At the LDA level, B2 MgLa in Pm-3m (+1% uniaxial strain along [001]) (remark: without LO-TO splitting) shows a maximum zone-center phonon frequency (no LO-TO splitting) of 208 cm^-1. According to r2SCAN, TiVC2 in P4/mmm (remark: without LO-TO splitting) has a maximum zone-center phonon frequency (no LO-TO splitting) of 684 cm^-1. At the PBEsol level, Na2ZnGe in F-43m (remark: without LO-TO splitting) shows a maximum zone-center phonon frequency (no LO-TO splitting) of 214 cm^-1. According to PBEsol, ScAgSn in F-43m (remark: without LO-TO splitting) has a maximum zone-center phonon frequency (no LO-TO splitting) of 204 cm^-1. According to PET-OMAD-S (machine-learned potential), calcium metatantalate (CaTa2O6) in P-31m (remark: without LO-TO splitting) has a maximum zone-center phonon frequency (no LO-TO splitting) of 731 cm^-1. According to PBEsol, RhO2 in P42/mnm (remark: without LO-TO splitting) has a maximum zone-center phonon frequency (no LO-TO splitting) of 742 cm^-1. According to PET-OMAD-S (machine-learned potential), Heusler TiNi2Ga in Fm-3m (remark: without LO-TO splitting) has a maximum zone-center phonon frequency (no LO-TO splitting) of 250 cm^-1. At the LDA level, rock-salt lead(II) selenide (remark: without LO-TO splitting) shows a maximum zone-center phonon frequency (no LO-TO splitting) of 57 cm^-1. Experimentally, it has a zone-centre TO phonon of 44 cm⁻¹ (300 K). At the GFN1-xTB (tight binding) level, Ga2AlP3 in I-4m2 (remark: without LO-TO splitting) shows a maximum zone-center phonon frequency (no LO-TO splitting) of 385 cm^-1. At the PET-OMAD-S (machine-learned potential) level, Cu3Au-type ScPt3 (remark: without LO-TO splitting) shows a maximum zone-center phonon frequency (no LO-TO splitting) of 228 cm^-1. According to PET-MAD-S 1.6 (machine-learned potential), magnesium germanium nitride (MgGeN2) in P3m1 (remark: without LO-TO splitting) has a maximum zone-center phonon frequency (no LO-TO splitting) of 851 cm^-1. At the SevenNet-0 (machine-learned potential) level, NbTiCN in P3m1 (remark: without LO-TO splitting) shows a maximum zone-center phonon frequency (no LO-TO splitting) of 608 cm^-1.